Calculated properties

Crystal	Symmetry	experimental value	Functional	Bulk modulus [GPa]
Mo3N5Ta2	P-6m2, hexagonal	-	PET-OMat-S (machine-learned potential)	352
CN2Nb2Zr	Imm2, orthorhombic	-	PBEsol	295
CoCuMg2Zn2	C2/m, monoclinic	-	HISS	95
MgYAg2	Fm-3m	-	PBEsol	75
AlAs2Bi2Ga3	P3m1, trigonal	-	PET-OMat-S (machine-learned potential)	44
Ru2Ta	P63/mmc, hexagonal	-	PBEsol	283
TiAgNiAl	F-43m	-	PBEsol	153
hexagonal close-packed Re	-	bulk modulus = 372 GPa (hcp)	PET-OMAD-S (machine-learned potential)	331